Calculated properties

| Compound | Space group | Method | Result |
|---|---|---|---|
| CaLaRh | P3m1 | r2SCAN+rVV10 | Ca 3d PDOS at E_F (states/eV/Ca atom) 0.19; La 5d PDOS at E_F (states/eV/La atom) 0.37; La 4f PDOS at E_F (states/eV/La atom) 0.027; Rh 4d PDOS at E_F (states/eV/Rh atom) 0.069 |
| Hf3Ti3Sn | P6_3/m | DFT (r2SCAN) | Hf 5d PDOS at E_F (states/eV/Hf atom) 0.69; Ti 3d PDOS at E_F (states/eV/Ti atom) 0.97; Sn 5s PDOS at E_F (states/eV/Sn atom) 0.009; Sn 5p PDOS at E_F (states/eV/Sn atom) 0.083 |
| K3Mn2O8 | C2/m | r2SCAN+U | Mn 3d PDOS at E_F (states/eV/Mn atom) 0.76; O 2p PDOS at E_F (states/eV/O atom) 0.28 |
| Y5Pd2Bi | I4/mcm | DFT (r2SCAN) | Y 4d PDOS at E_F (states/eV/Y atom) 0.88; Pd 4d PDOS at E_F (states/eV/Pd atom) 0.11; Bi 6s PDOS at E_F (states/eV/Bi atom) 0.018; Bi 6p PDOS at E_F (states/eV/Bi atom) 0.11 |
| Rb2CuFeSe4 | Fddd | r2SCAN+rVV10 | Cu 3d PDOS at E_F (states/eV/Cu atom) 0.25; Fe 3d PDOS at E_F (states/eV/Fe atom) 0.19; Se 4p PDOS at E_F (states/eV/Se atom) 0.33 |
| AuAlBi | P4/nmm | DFT (r2SCAN) | Au 5d PDOS at E_F (states/eV/Au atom) 0.096; Al 3p PDOS at E_F (states/eV/Al atom) 0.24; Bi 6s PDOS at E_F (states/eV/Bi atom) 0.022; Bi 6p PDOS at E_F (states/eV/Bi atom) 0.41 |
| Sc5SiTe5 | C2/m | r2SCAN+rVV10 | Sc 3d PDOS at E_F (states/eV/Sc atom) 0.50; Si 3p PDOS at E_F (states/eV/Si atom) 0.061; Te 5s PDOS at E_F (states/eV/Te atom) 0.001; Te 5p PDOS at E_F (states/eV/Te atom) 0.041 |
| LaNiZn2Ga | Imm2 | DFT (r2SCAN) | La 5d PDOS at E_F (states/eV/La atom) 1.29; La 4f PDOS at E_F (states/eV/La atom) 0.11; Ni 3d PDOS at E_F (states/eV/Ni atom) 0.73; Zn 3d PDOS at E_F (states/eV/Zn atom) 0.017; Ga 4s PDOS at E_F (states/eV/Ga atom) 0.043; Ga 4p PDOS at E_F (states/eV/Ga atom) 0.82 |
| Cs2U3OsO12 | R-3m | DFT (r2SCAN) | U 6d PDOS at E_F (states/eV/U atom) 0.002; U 5f PDOS at E_F (states/eV/U atom) 3.06; Os 5d PDOS at E_F (states/eV/Os atom) 0.016; O 2p PDOS at E_F (states/eV/O atom) 0.002 |
| Ni3Zn2Ge | P-3m1 | DFT (r2SCAN) | Ni 3d PDOS at E_F (states/eV/Ni atom) 0.61; Zn 3d PDOS at E_F (states/eV/Zn atom) 0.011; Ge 4s PDOS at E_F (states/eV/Ge atom) 0.059; Ge 4p PDOS at E_F (states/eV/Ge atom) 0.40 |
| K3Ba3IrO8 | R-3m | DFT (r2SCAN) | Ba 5d PDOS at E_F (states/eV/Ba atom) 0.047; Ir 5d PDOS at E_F (states/eV/Ir atom) 1.94; O 2p PDOS at E_F (states/eV/O atom) 0.87 |
| La2CuSn2 | C2/m | DFT (r2SCAN) | La 5d PDOS at E_F (states/eV/La atom) 0.51; La 4f PDOS at E_F (states/eV/La atom) 0.056; Cu 3d PDOS at E_F (states/eV/Cu atom) 0.057; Sn 5s PDOS at E_F (states/eV/Sn atom) 0.015; Sn 5p PDOS at E_F (states/eV/Sn atom) 0.19 |
| Sc3BiSb2 | Immm | r2SCAN+rVV10 | Sc 3d PDOS at E_F (states/eV/Sc atom) 0.21; Bi 6s PDOS at E_F (states/eV/Bi atom) 0.001; Bi 6p PDOS at E_F (states/eV/Bi atom) 0.092; Sb 5s PDOS at E_F (states/eV/Sb atom) 0.001; Sb 5p PDOS at E_F (states/eV/Sb atom) 0.076 |
| Hf2TiRh9 | P4/mmm | DFT (r2SCAN) | Hf 5d PDOS at E_F (states/eV/Hf atom) 0.56; Ti 3d PDOS at E_F (states/eV/Ti atom) 0.90; Rh 4d PDOS at E_F (states/eV/Rh atom) 0.69 |
| Mo3CrRh6 | P2_1/m | DFT (r2SCAN) | Mo 4d PDOS at E_F (states/eV/Mo atom) 0.71; Cr 3d PDOS at E_F (states/eV/Cr atom) 0.75; Rh 4d PDOS at E_F (states/eV/Rh atom) 0.55 |
| In2SnSe | I-42d | r2SCAN+rVV10 | In 5s PDOS at E_F (states/eV/In atom) 0.00; In 5p PDOS at E_F (states/eV/In atom) 0.001; Sn 5s PDOS at E_F (states/eV/Sn atom) 0.00; Sn 5p PDOS at E_F (states/eV/Sn atom) 0.005; Se 4p PDOS at E_F (states/eV/Se atom) 0.002 |
| SrPd3In2 | P6/mmm | DFT (r2SCAN) | Sr 4d PDOS at E_F (states/eV/Sr atom) 0.15; Pd 4d PDOS at E_F (states/eV/Pd atom) 0.12; In 5s PDOS at E_F (states/eV/In atom) 0.041; In 5p PDOS at E_F (states/eV/In atom) 0.31 |
| La4As2PTe | P2/m | r2SCAN+rVV10 | La 5d PDOS at E_F (states/eV/La atom) 0.40; La 4f PDOS at E_F (states/eV/La atom) 0.056; As 4s PDOS at E_F (states/eV/As atom) 0.001; As 4p PDOS at E_F (states/eV/As atom) 0.063; P 3p PDOS at E_F (states/eV/P atom) 0.065; Te 5s PDOS at E_F (states/eV/Te atom) 0.001 |
| Ti4AlSnN2 | P-6m2 | DFT (r2SCAN) | Ti 3d PDOS at E_F (states/eV/Ti atom) 0.78; Al 3p PDOS at E_F (states/eV/Al atom) 0.13; Sn 5s PDOS at E_F (states/eV/Sn atom) 0.009; Sn 5p PDOS at E_F (states/eV/Sn atom) 0.14; N 2p PDOS at E_F (states/eV/N atom) 0.047 |
| Hf3Al | P63/mmc | DFT (r2SCAN) | Hf 5d PDOS at E_F (states/eV/Hf atom) 0.59; Al 3p PDOS at E_F (states/eV/Al atom) 0.14 |
| SrLa3O4Se3 | Amm2 | DFT (r2SCAN) | Sr 4d PDOS at E_F (states/eV/Sr atom) 0.014; La 5d PDOS at E_F (states/eV/La atom) 0.021; La 4f PDOS at E_F (states/eV/La atom) 0.009; O 2p PDOS at E_F (states/eV/O atom) 0.014; Se 4p PDOS at E_F (states/eV/Se atom) 0.46 |
| CaPdAuGe2 | I-4m2 | DFT (r2SCAN) | Ca 3d PDOS at E_F (states/eV/Ca atom) 0.36; Pd 4d PDOS at E_F (states/eV/Pd atom) 0.34; Au 5d PDOS at E_F (states/eV/Au atom) 0.15; Ge 4s PDOS at E_F (states/eV/Ge atom) 0.053; Ge 4p PDOS at E_F (states/eV/Ge atom) 0.45 |
| CrFeIr2 | P4/mmm | DFT (r2SCAN) | Cr 3d PDOS at E_F (states/eV/Cr atom) 0.33; Fe 3d PDOS at E_F (states/eV/Fe atom) 0.33; Ir 5d PDOS at E_F (states/eV/Ir atom) 0.54 |
| hexagonal Y2Ni17 | - | DFT (r2SCAN) | Y 4d PDOS at E_F (states/eV/Y atom) 0.22; Ni 3d PDOS at E_F (states/eV/Ni atom) 0.98 |